Simulation summary

tetragonal EuNi2As2 [P4/nmm]; DFT-PBE; net magnetic moment μ 0.00 μB per atom
hexagonal LaPdAl [P-62m]; DFT-r2SCAN; net magnetic moment μ 0.00 μB per atom
tetragonal Yb4As2O [I4/mmm]; DFT-r2SCAN; net magnetic moment μ 0.00 μB per atom
hexagonal LuCo3Be2 [P6/mmm]; DFT-r2SCAN; maximum local magnetic moment 1.49 μ_B; saturation magnetization 0.57 T; magnitude of the spin polarisation P at the Fermi energy 22 %; lowest energy among non-FM spin configurations, referenced to FM 28 meV per magnetic atom
triclinic (ClOF3)2(Cl2) [P-1]; r2SCAN+rVV10; crystal density 2.33 g/cm^3; decomposition energy (negative if stable) 31 meV atom⁻¹; cohesive energy per atom 1.86 eV atom⁻¹
orthorhombic AcNbO4 [Cmc21]; DFT-r2SCAN; volume per atom 14.2 Å^3/atom
CsMnAu4Ga3 [Cm]; the learned potential PET-OMATPES, at its own relaxed structure and not DFT's; MLFF-relaxed volume 22.35 Å^3/atom; formation energy of the structure optimised solely with a machine-learnt potential -0.314 eV atom⁻¹; MLIP E_hull (MLIP-relaxed structure) 30 meV atom⁻¹
tetragonal Ce3Cr2N6 [I4/mmm]; DFT-r2SCAN; net magnetic moment μ 0.00 μB per atom
BaNiTeO6 [P312]; r2SCAN+U; enthalpy of formation -1.64 eV atom⁻¹
K2V7O11 [C2]; r2SCAN+U; maximum local magnetic moment 1.87 μ_B; saturation magnetization 0.00 T; lowest energy among non-FM spin configurations, referenced to FM -65 meV per magnetic atom
EuTe [F-43m]; r2SCAN+D3; net magnetic moment μ 3.50 μB per atom
trigonal EuPt2Al2 [P-3m1]; DFT-r2SCAN; net magnetic moment μ 0.00 μB per atom
rhombohedral Na2Li2CaP2 [R-3m]; DFT-HSE06; theoretical direct gap Eg^dir 2.07 eV
Li2(BF4)F [P-42m]; DFT-PBE; theoretical direct gap Eg^dir 7.08 eV
orthorhombic BaMnFeAs2 [Cccm]; DFT-r2SCAN; volume per atom 22.6 Å^3/atom
tetragonal Mg5SiSb2 [I-4m2]; r2SCAN+rVV10; volume per atom 26.0 Å^3/atom
Eu2MgIn [Fm-3m]; DFT-r2SCAN; net magnetic moment μ 0.00 μB per atom
tetragonal LiAg2VO4 [I-4]; DFT-HSE06; theoretical direct gap Eg^dir 3.19 eV
tetragonal CsRbAgF6 [I-4m2]; DFT-r2SCAN (remark: the crystal is unstable); reaction energy for F2 evolution 1.19 eV per molecule
tetragonal NaInSn2Sb4 [I-42m]; DFT-r2SCAN; net magnetic moment μ 0.00 μB per atom
hexagonal erbium chloride (ErCl3) [P63/m]; DFT-r2SCAN (remark: 4f moments left out); net magnetic moment μ 0.00 μB per atom
monoclinic RbCoO2 [P21/c]; r2SCAN+U; volume per atom 17.6 Å^3/atom
monoclinic VRu2Si2 [C2/m]; DFT-PBE; maximum local magnetic moment 1.47 μ_B; saturation magnetization 0.00 T; magnitude of the spin polarisation P at the Fermi energy 0.0 %; lowest energy among non-FM spin configurations, referenced to FM -47 meV per magnetic atom
TlAsTeO6 [Imma]; DFT-r2SCAN; crystal density 7.10 g/cm^3; decomposition energy (negative if stable) 23 meV atom⁻¹; cohesive energy per atom 3.81 eV atom⁻¹
spodiosite-type Ca2CrO4Cl; r2SCAN+U (remark: the magnetic order is undecided); net magnetic moment μ 0.12 μB per atom
rhombohedral CdZn4Te5 [R3m]; DFT-HSE06; theoretical bandgap 1.85 eV
rhombohedral K4CdP2 [R-3m]; DFT-HSE06; volume per atom 36.5 Å^3/atom
rhombohedral ZrGeF6 [R3]; DFT-HSE06; enthalpy of formation -3.18 eV atom⁻¹
cubic Cs2ThBr6 [Fm-3m], compare: mixture; DFT (LDA); volume in the local-density approximation 35.02 Å^3/atom; E_form calculated within the LDA -1.825 eV atom⁻¹
orthorhombic La3Pt4Ge4 [Imm2]; DFT-r2SCAN; crystal density 10.33 g/cm^3; decomposition energy (negative if stable) 106 meV atom⁻¹; cohesive energy per atom 5.58 eV atom⁻¹; DOS at the Fermi level 0.66 per eV per atom
orthorhombic La3Mn2As2F7 [Imm2], transition: Néel; r2SCAN linear response, Monte Carlo; AFM transition temperature T_N from linear-response Jij 245 K
hexagonal Hf6GeAs2 [P-62m]; DFT-r2SCAN; net magnetic moment μ 0.00 μB per atom